crystal & case & functional & remark & quadrupole coupling C_Q of ⁷¹Ga [MHz] \\
\hline
amorphous InGaZnO4 & Ga atom (bonded to 5 O; 3.38 Å from the defect) at an O vacancy holding two H (charge 0; as two H on metals; the missing O was bonded to 2 In and 1 Zn; nearest metals In at 2.0 Å, In at 2.4 Å, Zn at 3.2 Å, Ga at 3.3 Å and Ga at 3.6 Å) & LAK on r²SCAN geometries & such values missed their lab check; a learned potential made the glass; the sign means little, as η is near 1 & -17.8 \\